## Ag₂I₃Br [P1̄, #2]
HSE results
computed band gap: 1.58 eV

## chalcopyrite MgSiP₂ [I4̄2d, #122]
r²SCAN results
net spin moment: 0.00 μ_B/atom